Compound, Symmetry, Case, Theory, Remark, Result
2H-AlN, -, "(B_{Al} + Si_{Al}) complex, in its lowest form at each charge", r2SCAN, not checked against measurements, "minimum principal component of the elastic dipole tensor for q = 0 (positive = expansive) -15.7 eV; intermediate eigenvalue of the elastic dipole tensor in charge state 0 (positive for lattice expansion) -12.7 eV; elastic dipole tensor, max. principal value (q = 0, > 0 for expansion) -0.8 eV"
c-Si, -, "(B_{Si} + Sb_{Si}) complex, in its lowest form at each charge", r2SCAN, -, "minimum principal component of the elastic dipole tensor for q = 0 (positive = expansive) -3.8 eV; intermediate eigenvalue of the elastic dipole tensor in charge state 0 (positive for lattice expansion) -3.8 eV; elastic dipole tensor, max. principal value (q = 0, > 0 for expansion) -2.3 eV"
alpha-Al2O3, R-3c, "P on O's site, in its lowest form at each charge", r2SCAN, the supercell may bias an open shell's anisotropy; not checked against measurements, "minimum principal component of the elastic dipole tensor for q = 0 (positive = expansive) 15.3 eV; intermediate eigenvalue of the elastic dipole tensor in charge state 0 (positive for lattice expansion) 27.9 eV; elastic dipole tensor, max. principal value (q = 0, > 0 for expansion) 36.9 eV"
beta-Si3N4, -, "Ti_{Si} center, in its lowest form at each charge", r2SCAN, the supercell may bias an open shell's anisotropy; not checked against measurements, "P_min (q = -1, E_F at VBM), lowest principal value of the elastic dipole tensor P_ij (P > 0 for expansion) 9.3 eV; middle eigenvalue of the elastic dipole tensor, charge state -1, E_F at the valence band maximum (positive for lattice expansion) 16.0 eV; highest elastic dipole principal value for the defect with charge -1, Fermi level at the top of the valence band (expansion positive) 21.5 eV"
4H-SiC, P63mc, "S_{C} center, in its lowest form at each charge", DD-r2SCAN, not checked against measurements, "P_min (q = +1, E_F at VBM), lowest principal value of the elastic dipole tensor P_ij (P > 0 for expansion) 11.3 eV; middle eigenvalue of the elastic dipole tensor, charge state +1, E_F at the valence band maximum (positive for lattice expansion) 15.9 eV; highest elastic dipole principal value for the defect with charge +1, Fermi level at the top of the valence band (expansion positive) 17.5 eV"
wurtzite ZnO, P63mc, "Ga on Zn's site, in its lowest form at each charge", HSE06, not checked against measurements, "P_min (q = +1, E_F at VBM), lowest principal value of the elastic dipole tensor P_ij (P > 0 for expansion) 0.1 eV; middle eigenvalue of the elastic dipole tensor, charge state +1, E_F at the valence band maximum (positive for lattice expansion) 1.2 eV; highest elastic dipole principal value for the defect with charge +1, Fermi level at the top of the valence band (expansion positive) 1.2 eV"
ZnGaInO4, P2/m, "v_{In} center, with its cations ordered, in its lowest form at each charge", DD-r2SCAN, the supercell may bias an open shell's anisotropy; not checked against measurements, "P_min (q = -2, E_F at VBM), lowest principal value of the elastic dipole tensor P_ij (P > 0 for expansion) -0.6 eV; middle eigenvalue of the elastic dipole tensor, charge state -2, E_F at the valence band maximum (positive for lattice expansion) 3.4 eV; highest elastic dipole principal value for the defect with charge -2, Fermi level at the top of the valence band (expansion positive) 4.0 eV"
Si2N2O, Cmc21, "P on Si's site, in its lowest form at each charge", r2SCAN, not checked against measurements, "P_min (q = -1, E_F at VBM), lowest principal value of the elastic dipole tensor P_ij (P > 0 for expansion) -2.2 eV; middle eigenvalue of the elastic dipole tensor, charge state -1, E_F at the valence band maximum (positive for lattice expansion) 6.4 eV; highest elastic dipole principal value for the defect with charge -1, Fermi level at the top of the valence band (expansion positive) 14.9 eV"
bixbyite Y2O3, -, "(H_{i} + H_{i}) complex, in its lowest form at each charge", HSE06, not checked against measurements, "minimum principal component of the elastic dipole tensor for q = 0 (positive = expansive) 3.1 eV; intermediate eigenvalue of the elastic dipole tensor in charge state 0 (positive for lattice expansion) 4.3 eV; elastic dipole tensor, max. principal value (q = 0, > 0 for expansion) 7.5 eV"
β-Ga2O3, C2/m, "(F_{O} + v_{Ga}) complex, in its lowest form at each charge", HSE06, the supercell may bias an open shell's anisotropy; not checked against measurements, "minimum principal component of the elastic dipole tensor for q = 0 (positive = expansive) -8.3 eV; intermediate eigenvalue of the elastic dipole tensor in charge state 0 (positive for lattice expansion) 0.2 eV; elastic dipole tensor, max. principal value (q = 0, > 0 for expansion) 4.3 eV"
A-type La2O3, -, "(v_{La} + v_{O}) complex, in its lowest form at each charge", HSE06, the supercell may bias an open shell's anisotropy; not checked against measurements, "P_min (q = -2, E_F at VBM), lowest principal value of the elastic dipole tensor P_ij (P > 0 for expansion) 5.6 eV; middle eigenvalue of the elastic dipole tensor, charge state -2, E_F at the valence band maximum (positive for lattice expansion) 7.5 eV; highest elastic dipole principal value for the defect with charge -2, Fermi level at the top of the valence band (expansion positive) 9.3 eV"
HfZrO4, Pc, "C on O's site next to N on O's site, an ordered alloy, in its lowest form at each charge", DD-r2SCAN, the supercell may bias an open shell's anisotropy; not checked against measurements, "minimum principal component of the elastic dipole tensor for q = 0 (positive = expansive) -11.9 eV; intermediate eigenvalue of the elastic dipole tensor in charge state 0 (positive for lattice expansion) 8.6 eV; elastic dipole tensor, max. principal value (q = 0, > 0 for expansion) 18.5 eV"
θ-CuAl2, I4/mcm, Zn on Cu's site, r2SCAN, not checked against measurements, minimum principal component of the elastic dipole tensor (positive = expansive) 2.8 eV; intermediate principal elastic dipole component (sign convention: positive = expansive) 2.8 eV; largest principal value of the elastic dipole tensor (positive for lattice expansion) 3.2 eV
zincblende Si0.5Ge0.5, -, "v_{Si} center, an ordered alloy, in its lowest form at each charge", HSE06, the spin is unsure; not checked against measurements, "minimum principal component of the elastic dipole tensor for q = 0 (positive = expansive) -15.3 eV; intermediate eigenvalue of the elastic dipole tensor in charge state 0 (positive for lattice expansion) -15.3 eV; elastic dipole tensor, max. principal value (q = 0, > 0 for expansion) 1.9 eV"
m-HfO2, -, "(F_{O} + F_{i}) complex, in its lowest form at each charge", DD-r2SCAN, not checked against measurements, "minimum principal component of the elastic dipole tensor for q = 0 (positive = expansive) -2.8 eV; intermediate eigenvalue of the elastic dipole tensor in charge state 0 (positive for lattice expansion) 2.0 eV; elastic dipole tensor, max. principal value (q = 0, > 0 for expansion) 5.5 eV"
α-MoSi2, I4/mmm, P on Mo's site, RPBE, not checked against measurements, minimum principal component of the elastic dipole tensor (positive = expansive) 2.1 eV; intermediate principal elastic dipole component (sign convention: positive = expansive) 11.0 eV; largest principal value of the elastic dipole tensor (positive for lattice expansion) 12.9 eV
ZB InP, -, "(Si_{In} + v_{In}) complex, in the lowest form on its migration path", HSE06, the same calculation in r2SCAN missed its lab check, "P_min (q = -2, E_F at VBM), lowest principal value of the elastic dipole tensor P_ij (P > 0 for expansion) -17.2 eV; middle eigenvalue of the elastic dipole tensor, charge state -2, E_F at the valence band maximum (positive for lattice expansion) -16.5 eV; highest elastic dipole principal value for the defect with charge -2, Fermi level at the top of the valence band (expansion positive) -13.7 eV"
alpha-quartz SiO2, -, "(B_{Si} + v_{O}) complex, in its lowest form at each charge", DD-r2SCAN, the supercell may bias an open shell's anisotropy; not checked against measurements, "minimum principal component of the elastic dipole tensor for q = 0 (positive = expansive) -3.2 eV; intermediate eigenvalue of the elastic dipole tensor in charge state 0 (positive for lattice expansion) -3.0 eV; elastic dipole tensor, max. principal value (q = 0, > 0 for expansion) 0.6 eV"
diamond (C), -, "Br_{i} center, in the lowest form on its migration path", HSE06, the same calculation in r2SCAN missed its lab check, "P_min (q = +1, E_F at VBM), lowest principal value of the elastic dipole tensor P_ij (P > 0 for expansion) 45.9 eV; middle eigenvalue of the elastic dipole tensor, charge state +1, E_F at the valence band maximum (positive for lattice expansion) 50.1 eV; highest elastic dipole principal value for the defect with charge +1, Fermi level at the top of the valence band (expansion positive) 101.6 eV"
wurtzite GaN, P63mc, "(As_{N} + As_{N}) complex, in its lowest form at each charge", HSE06, not checked against measurements, "P_min (q = +2, E_F at VBM), lowest principal value of the elastic dipole tensor P_ij (P > 0 for expansion) 24.2 eV; middle eigenvalue of the elastic dipole tensor, charge state +2, E_F at the valence band maximum (positive for lattice expansion) 47.0 eV; highest elastic dipole principal value for the defect with charge +2, Fermi level at the top of the valence band (expansion positive) 49.8 eV"
zinc-blende GaAs, F-43m, "Sn on Ga's site next to a vacancy of Ga, in the lowest form on its migration path", PBEsol, a rival form or path lies close; the same calculation in r2SCAN missed its lab check, "P_min (q = -2, E_F at VBM), lowest principal value of the elastic dipole tensor P_ij (P > 0 for expansion) -5.2 eV; middle eigenvalue of the elastic dipole tensor, charge state -2, E_F at the valence band maximum (positive for lattice expansion) -4.3 eV; highest elastic dipole principal value for the defect with charge -2, Fermi level at the top of the valence band (expansion positive) -3.9 eV"